First-principles data

Task: estimate the r2SCAN+rVV10 result for Sn2AsSe [R-3m].
Answer: states at the Fermi level per eV per atom of its element (Sn 5s) 0.25, states at the Fermi level per eV per atom of its element (Sn 5p) 0.23, states at the Fermi level per eV per atom of its element (As 4s) 0.023, states at the Fermi level per eV per atom of its element (As 4p) 0.54 and states at the Fermi level per eV per atom of its element (Se 4p) 0.49

Task: estimate the r2SCAN result for tetragonal Zr4VFe5 [P4/mmm].
Answer: plasma frequency 3.67 eV, rms Fermi velocity 3.74 ×10⁵ m/s, resistivity times mean free path 15.4 ×10⁻¹⁶ Ω m², lowest plasma frequency 2.08 eV, highest plasma frequency 4.24 eV and resistivity times mean free path along best axis 11.6 ×10⁻¹⁶ Ω m²

Task: estimate the r2SCAN result for monoclinic Zr4PSe5 [C2/m].
Answer: bulk modulus 68 GPa

Task: estimate the r2SCAN result for monoclinic Sc3ZrIr [C2/m].
Answer: field gradient Vzz (Zr) -4.09 ×10²¹ V/m², field gradient's asymmetry (Zr) 0.47, quadrupole coupling size (Zr) 17.4 MHz and highest NQR line (Zr) 5.02 MHz

Q: What does r2SCAN+rVV10 give for tetragonal Sr2Y2Bi2P [I4/mmm]?
A: The states at Fermi level with spin-orbit coupling is 0.61 per eV per atom.

Q: What does r2SCAN give for tetragonal Sc3TiIr4 [P4/mmm]?
A: The states at Fermi level with spin-orbit coupling is 0.42 per eV per atom and the cohesive energy with spin-orbit coupling is 6.33 eV/atom.

Q: What does r2SCAN give for Mg16TaAl12 [R3m]?
A: The states at Fermi level with spin-orbit coupling is 0.39 per eV per atom and the cohesive energy with spin-orbit coupling is 2.68 eV/atom.

Q: What does r2SCAN give for orthorhombic NbW6Mo5 [Immm] (remark: metallic, and in good metals electrons carry most of the heat)?
A: The bulk over shear modulus is 2.07, the longitudinal sound speed is 5.70 km/s, the transverse sound speed is 3.09 km/s, the mean sound speed is 3.45 km/s, the Debye temperature is 408 K and the minimum lattice thermal conductivity is 1.0 W/(m K).

Task: estimate the r2SCAN+rVV10 result for orthorhombic C3H12F3N [Pnma].
Answer: electron mass (along b) 0.92 m_e, electron mass (along c) 0.97 m_e and electron mass (along a) 1.6 m_e

Task: estimate the r2SCAN result for Sm2RuGe2 [C2/m].
Answer: net moment without 4f moments 0.29 μB per formula unit, magnetisation without 4f moments 0.031 T and spin polarisation at Fermi level percent without 4f moments 38

When CsNdCdTe3 (Cmcm) is measured, the density is 5.596 g/cm³ (orthorhombic, X-ray density).
Q: What does r2SCAN+rVV10 give for orthorhombic CsNdCdTe3 [Cmcm] (remark: 4f levels left out)?
A: The energy above hull is 0.0 meV/atom, the density is 5.58 g/cm³ and the formation energy with spin-orbit coupling is -1.307 eV/atom.

Task: estimate the r2SCAN result for L12 Ni3Ge.
Answer: states at the Fermi level 0.53 per eV per atom

Task: estimate the r2SCAN result for orthorhombic CaNi5P3 [Cmcm].
Answer: interband ε2 (3 eV) 8.3 and interband ε2 (5 eV) 6.4

Task: estimate the r2SCAN result for monoclinic LaCdB5O10 [P21/c].
Answer: mean Bader charge (La) 2.29 e, mean Bader charge (Cd) 1.40 e, mean Bader charge (B) 2.43 e and mean Bader charge (O) -1.58 e

Task: estimate the HSE06 result for trigonal K3AgNp2O9 [P-3m1].
Answer: calculated least direct gap 1.96 eV, calculated band gap with spin-orbit coupling 1.55 eV and calculated least direct gap with spin-orbit coupling 1.55 eV

Q: What does r2SCAN shifted to the HSE06 gap give for orthorhombic Ca3(BO3)2 [Pnnm]?
A: The refractive index at 589 nm (along a) is 1.69, the refractive index at 589 nm (along b) is 1.68 and the refractive index at 589 nm (along c) is 1.69.